Compound, Space group, System, Method, Remark, Result
SnPt₃Se₈, "C2/m, #12", +3.38% [010]/[100] shear strain, rev-vdW-DF2, doubtful: it relaxed to a cell whose proportions differ from the given one's by over 8%, density of states within about 0.4 eV of the Fermi level 0.237 states/eV per atom; energy relative to the unstrained cell 1.882 meV/atom; shear stress 0.803 GPa
MnPtTe, R3m, -, DFT (PBEsol), -, density of states within about 0.4 eV of the Fermi level 0.326 states/eV per atom; largest spin moment on one atom 4.040 μB
Fe9Mo3Co2, Amm2, -, DFT (r2SCAN), doubtful, density of states within about 0.4 eV of the Fermi level 0.614 states/eV per atom; spin polarisation near the Fermi level 5.19 %; largest spin moment on one atom 3.071 μB
FeS₂I, "C2/m, #12", -, SOGGA, -, density of states within about 0.4 eV of the Fermi level 0.832 states/eV per atom; largest spin moment on one atom 0.427 μB
MnV5B8, C2, -1% biaxial strain in the (100) plane, TASK, -, density of states within about 0.4 eV of the Fermi level 0.317 states/eV per atom; spin polarisation near the Fermi level 2.79 %
MnPd8, I4/mmm, spins alternating (110) planes, hybrid DFT (HSE06), -, density of states within about 0.4 eV of the Fermi level 0.603 states/eV per atom; largest spin moment on one atom 4.464 μB
Hf3Ti2Se9Te, P3m1, at 1.5 GPa, r²SCAN+rVV10, -, density of states within about 0.4 eV of the Fermi level 0.210 states/eV per atom
FeCo₃Si₂, "Cm, #8", "Cm-ordered, unlike-pair fraction 38%", hybrid DFT (HSE06), -, density of states within about 0.4 eV of the Fermi level 0.153 states/eV per atom; spin polarisation near the Fermi level 55.29 %; largest spin moment on one atom 3.165 μB
Ag₃Au₅Al₆, "Amm2, #38", under an applied pressure of 5 GPa, DFT (r2SCAN), doubtful, density of states within about 0.4 eV of the Fermi level 0.181 states/eV per atom
TiMo₂TaS₈, "P-6m2, #187", -0.8% axial strain in the [1-100] direction, rev-vdW-DF2, -, "density of states within about 0.4 eV of the Fermi level 0.308 states/eV per atom; energy relative to the unstrained cell 0.719 meV/atom; uniaxial stress, positive in tension -1.394 GPa"
HfTaNbWSi2, Cm, -, r²SCAN+rVV10, -, density of states within about 0.4 eV of the Fermi level 0.585 states/eV per atom
MoCo2Pt, I4/mmm, at 5 GPa, DFT (PBEsol), -, density of states within about 0.4 eV of the Fermi level 1.174 states/eV per atom; largest spin moment on one atom 0.819 μB
SrPbHfNbO₆, "P4/nmm, #129", -, v2-sregTM, -, density of states within about 0.4 eV of the Fermi level 0.357 states/eV per atom
Pd₂Si₃Ge, "Pn-3m, #224", -, DFT (PBEsol), -, density of states within about 0.4 eV of the Fermi level 0.317 states/eV per atom
GaAl₂N₂As, "P3m1, #156", (10-10) in-plane biaxial strain of +0.75%, hybrid DFT (HSE06), -, density of states within about 0.4 eV of the Fermi level 0.086 states/eV per atom
Mo₃InO₉, "P6mm, #183", -, r²SCAN-L, -, density of states within about 0.4 eV of the Fermi level 0.225 states/eV per atom; spin polarisation near the Fermi level 57.16 %; largest spin moment on one atom 0.317 μB